Computed values

With RPBE//rev-vdW-DF2, we obtain for the reaction RuCp2* → Ru(cyclo[CCHCHCHCH])(Cp)* + H* on Ru(0001) precovered with 10.1 H per nm² (1.59 nm² cell) (remark: the search may have missed a lower arrangement of the layer) an ETS(covered) − ETS(clean), both relative to the gas phase of 0.16 eV. Calculations on barium-doped Hf0.5Zr0.5O2 in the polar Pca2_1 phase, Ba on 3.12% of cation sites with compensating V_O on 1.56% of O sites ((111) growth plane, 0% biaxial strain, disorder represented by a single quasi-random Zr16Hf15BaO63 supercell) with LDA (remark: not checked against measurements) yield a cell length a of 5.216 Å, a b-axis length of 5.002 Å and a c-axis length of 5.036 Å.